MACE-MPA-0 (machine-learned potential) gives Li2HgGeS2Te2 (Fmm2) a formation energy of -0.57 eV per atom.
r²SCAN gives WPb2CaO6 (C2/m, no. 12) (remark: without LO-TO splitting) a highest zone-center phonon frequency of 805 cm⁻¹.